Simulation summary

rhombohedral Al2Ga3P4As (R3m)
functional: DFT (r2SCAN)
calculated electronic band gap: 1.8 eV

Mg2HgCdSe4 (P31m)
functional: DFT-PBEsol
average electron effective mass: 0.08 m₀